Computed values

crystal & space group & method & result \\
\hline
Mg3Y3Rh2Zn & P-62m & DFT-r2SCAN & unit-cell edge length a 7.455 angstrom; lattice constant c 3.950 angstrom; ρ$_{calc}$ 5.335 g/cm³; mean nearest-neighbour distance 2.836 angstrom; shortest interatomic distance d$_{min}$ 2.722 angstrom \\
AuF$_5$Mg & #2 & DFT-r2SCAN & unit-cell edge length a 3.808 angstrom; unit-cell edge length b 4.983 angstrom; lattice constant c 5.401 angstrom \\